Simulation summary

crystal & space group & system & method & result \\
\hline
MgFeIr$_{2}$ & P4/mmm & neutral Ir monovacancy, 32-atom cell & PBEsol+DMFT & maximum long-time d-shell magnetic moment in the paramagnetic phase 1.528 μB; instantaneous d-shell moment (maximum over sites) 2.264 μB \\
Mo$_{3}$VSe$_{7}$Te & P3m1 & As substituting for Se (site 4 of 7), 1 in 21 & PBEsol+DMFT & maximum long-time d-shell magnetic moment in the paramagnetic phase 0.577 μB; instantaneous d-shell moment (maximum over sites) 1.875 μB \\
W$_{4}$MoO$_{12}$ & I4/mmm & neutral interstitial O, 34-atom cell & PBEsol+DMFT & maximum long-time d-shell magnetic moment in the paramagnetic phase 1.606 μB; instantaneous d-shell moment (maximum over sites) 2.046 μB \\
Ti$_{3}$Ni$_{4}$Si$_{4}$ & C2/m & - & PBEsol+DMFT & maximum long-time d-shell magnetic moment in the paramagnetic phase 0.101 μB; instantaneous d-shell moment (maximum over sites) 1.624 μB \\
CoPd3Ni3 & R3m & (11-20) surface, 3.9 Å film & PBEsol+DMFT & maximum long-time d-shell magnetic moment in the paramagnetic phase 1.654 μB; instantaneous d-shell moment (maximum over sites) 1.915 μB \\
FePtCu$_{3}$ & Cm & - & PBEsol+DMFT & maximum long-time d-shell magnetic moment in the paramagnetic phase 2.382 μB; instantaneous d-shell moment (maximum over sites) 2.652 μB \\
Mn2Fe2Co2SnSi & P-4m2 & - & PBEsol+DMFT & maximum long-time d-shell magnetic moment in the paramagnetic phase 2.351 μB; instantaneous d-shell moment (maximum over sites) 2.603 μB \\
CoPt$_{3}$Al$_{4}$ & Im$\bar{3}$m & - & PBEsol+DMFT & maximum long-time d-shell magnetic moment in the paramagnetic phase 0.702 μB; instantaneous d-shell moment (maximum over sites) 1.437 μB; m*/m$_{band}$ 1.822 \\
IrO2 & P42/mnm & Nb substituting for Ir, 1 in 8 & PBEsol+DMFT & maximum long-time d-shell magnetic moment in the paramagnetic phase 0.000 μB; instantaneous d-shell moment (maximum over sites) 1.361 μB \\
Zr$_{6}$RhSn & Pm$\bar{3}$ & Pt substituting for Rh, 1 in 4 & PBEsol+DMFT & maximum long-time d-shell magnetic moment in the paramagnetic phase 0.026 μB; instantaneous d-shell moment (maximum over sites) 1.262 μB \\
FeCo$_{2}$ (110) surface & C2/m & 3.4 Å film & PBEsol+DMFT & maximum long-time d-shell magnetic moment in the paramagnetic phase 2.792 μB; instantaneous d-shell moment (maximum over sites) 2.929 μB \\
IrCu$_{2}$O$_{5}$ & C2/c & N substituting for O (2-fold site), 1 in 30 & PBEsol+DMFT & maximum long-time d-shell magnetic moment in the paramagnetic phase 0.436 μB; instantaneous d-shell moment (maximum over sites) 0.935 μB \\